DFT results

Task: estimate the DFT-LDA result for a neutral O interstitial defect in Al4Ga4N7As [Cm] (supercell size: 32 atoms, reference: pure elements) (remark: doubtful: it includes the strain energy of another functional's geometry).
Answer: formation energy -1.4 eV

Q: What does PET-OMat-S (machine-learned potential) give for the (11-20) Ni6Pt surface [R-3m] (5.1 Å thick film)?
A: The surface energy is 2.3 J/m2.